First-principles data

Calculations on monoclinic AuBiTe4 (100) in #10 (slab thickness = 11.7 Å) with GGA-PBEsol yield a surface energy of 0.2 J/m².